Task: estimate the r2SCAN meta-GGA result for the (1 1 0) face of Zn8Cu15TlGe8S32 [P-4] (remark: may be polar).
Answer: γ_surf 0.48 J/m²

Q: What does r2SCAN meta-GGA give for the (0 0 1) face of AgCoZr4 [P4/mmm]?
A: The γ_surf is 1.34 J/m².

Q: What does r2SCAN meta-GGA give for the (10-11) face of Zn2Y3Li [P-3m1]?
A: The γ_surf is 1.13 J/m².

Q: What does r2SCAN+rVV10 give for the (1 0 3) face of SnCd2Se4 [I-4] (remark: may be polar)?
A: The γ_surf is 0.63 J/m².